* bare amorphous InGaZnO4, C atom (bonded to H, 2 C and Ru; one of 8 alike) of intact adsorbed Ru(EtCp)2, coverage 0.86 per nm²: PBEsol ΔSCF on r2SCAN+rVV10 geometries (remark: not checked against measurements; one small patch, and a learned potential made the glass; a bond of the surface opens) core-level C 1s binding-energy shift (relative to C bonded to H, 2 C and Ru in gaseous Ru(EtCp)2, 1.43, 1.43 and 2.18 Å from its heavy neighbours) 1.20 eV